Calculated properties

Task: estimate the rev-vdW-DF2 result for an adlayer of OH on Al-terminated Al3Ta(110) (1.4 nm² cell).
Answer: eΦ at an adsorbate coverage of 0.7 per nm² 3.94 eV, average net Bader charge on each adsorbate at 0.7 nm^-2 -0.95 e, eΦ at an adsorbate coverage of 2.2 per nm² 3.81 eV, average net Bader charge on each adsorbate at 2.2 nm^-2 -0.95 e, eΦ at an adsorbate coverage of 4.3 per nm² 3.67 eV and average net Bader charge on each adsorbate at 4.3 nm^-2 -0.95 e

Task: estimate the RPBE//r2SCAN+rVV10 result for initially bare Ni(100), after adsorbing 1.0 S per nm² (0.96 nm² cell) (remark: r2SCAN+rVV10 missed its lab check on level shifts).
Answer: Φ 4.86 eV and work function shift with respect to the unmodified surface 0.08 eV

Task: estimate the rev-vdW-DF2 result for an adlayer of AlF on Al/Ir-terminated IrAl(110) (1.02 nm² cell).
Answer: eΦ at an adsorbate coverage of 1.0 per nm² 5.59 eV, average net Bader charge on each adsorbate at 1.0 nm^-2 1.13 e, eΦ at an adsorbate coverage of 3.9 per nm² 6.48 eV, average net Bader charge on each adsorbate at 3.9 nm^-2 1.14 e, eΦ at an adsorbate coverage of 5.9 per nm² 4.79 eV and average net Bader charge on each adsorbate at 5.9 nm^-2 1.12 e

Task: estimate the DFT-r2SCAN result for a free-standing 1.07 nm thick (001) film of TiSi2 in Fddd (with a the shortest axis and c the longest, 5 atomic layers, with 5.1 N atoms/nm² adsorbed in an ordered layer on the top face) (remark: this method missed its lab check on elements' work functions).
Answer: average work function of the top and bottom surfaces 4.01 eV

Q: What does RPBE//r2SCAN+rVV10 give for I-adsorbed Cu(100) (θ = 3.9 I/nm², initially adsorbate-free surface) (1.01 nm^2 surface supercell) (remark: r2SCAN+rVV10 missed its lab check on level shifts)?
A: The Φ is 4.25 eV and the work function shift with respect to the unmodified surface is -0.09 eV.

Task: estimate the rev-vdW-DF2 result for HCOO* on Ru(10-11) (cell cross-section 0.93 nm^2).
Answer: eΦ at an adsorbate coverage of 7.6 per nm² 3.71 eV, average net Bader charge on each adsorbate at 7.6 nm^-2 -0.54 e, eΦ at an adsorbate coverage of 8.6 per nm² 5.40 eV, average net Bader charge on each adsorbate at 8.6 nm^-2 -0.51 e, eΦ at an adsorbate coverage of 10.8 per nm² 6.80 eV and average net Bader charge on each adsorbate at 10.8 nm^-2 -0.48 e

Q: What does r2SCAN+rVV10 give for coherently strained Re on Pt(110) (1 ML thick) (remark: the program warned about an electronic state; the slab's magnetism may be an artefact)?
A: The Φ is 4.53 eV, the shortest interfacial bond length to substrate Pt is 2.56 Å, the average Bader charge of the first-layer atoms is 0.54 e, the absolute Hirshfeld spin moment per atom of the top layer is 0.64 μB and the d-band center of the top layer relative to the Fermi level is -1.17 eV.

Q: What does rev-vdW-DF2//r2SCAN+rVV10 give for initially bare Pt(111), after adsorbing 3.7 Cl per nm² (0.80 nm² cell) (remark: r2SCAN+rVV10 missed its lab check on level shifts; r2SCAN+rVV10's magnetism here may be an artefact)?
A: The Φ is 5.67 eV and the work function shift with respect to the unmodified surface is -0.26 eV.

Q: What does PBEsol on rescaled r2SCAN geometries give for a free-standing 0.96 nm diameter [111] nanowire of RuAl in Pm-3m (28 atoms per repeat, as Al14Ru14) (remark: this method missed its lab check on elements' work functions)?
A: The work function Φ is 4.58 eV.

Q: What does rev-vdW-DF2 give for adsorbed F atoms on the Ni-terminated δ-Ni2Si(100) facet (b < a < c setting) (cell cross-section 1.05 nm^2) (remark: the surface itself rearranges; at best metastable in rev-vdW-DF2; may be far too high, as forms that rebuild the surface were set aside)?
A: The eΦ at an adsorbate coverage of 13.4 per nm² is 6.67 eV and the average net Bader charge on each adsorbate at 13.4 nm^-2 is -0.82 e.

Task: estimate the DFT-r2SCAN result for a free-standing 1.11 nm thick (100) film of W in Im-3m (7 atomic layers) (remark: this method missed its lab check on elements' work functions; the relaxation wasn't fully converged; magnetic here, unlike the bulk, perhaps spuriously).
Answer: work function Φ 4.08 eV

Q: What does DFT-r2SCAN give for a suspended (0001)-oriented film, 2.38 nm in thickness, of Os in P6_3/mmc (11 ML thick) (remark: this method missed its lab check on elements' work functions)?
A: The work function Φ is 5.36 eV.